[DFT-r2SCAN] ZrSi2O6 [C2/c], neutral O vacancy, O-rich: E_form = 5.8 eV
[the study of adsorption in BEEF-vdW (on RPBE's structures)] monoclinic Sc₃Te₂Se₂(0 0 1) surface [C2/m]: BEEF-vdW error estimate for E_ads(O) = 0.53 eV